Simulation summary

Task: estimate the LDA result for the LaPtAs(110) surface (I4_1md, no. 109) (slab thickness = 8.9 Å).
Answer: near-Fermi-level density of states (DOS, window half-width ≈ 0.2 eV) 0.373 states/eV per atom

Q: What does optPBE-vdW give for a (100) film of BaCuGe3 (thickness t ≈ 9 Å (ordered-cell indices)) (remark: doubtful)?
A: The near-Fermi-level density of states (DOS, window half-width ≈ 0.2 eV) is 0.312 states/eV per atom.

Task: estimate the PBEsol result for the ZnIr2Sn2(11-20) surface (P-3m1, no. 164) (slab thickness = 8.7 Å).
Answer: near-Fermi-level density of states (DOS, window half-width ≈ 0.2 eV) 0.510 states/eV per atom

Q: What does LDA give for the YCo2Ge2(100) surface (P4/nmm, no. 129) (slab thickness = 8.0 Å)?
A: The near-Fermi-level density of states (DOS, window half-width ≈ 0.2 eV) is 0.745 states/eV per atom.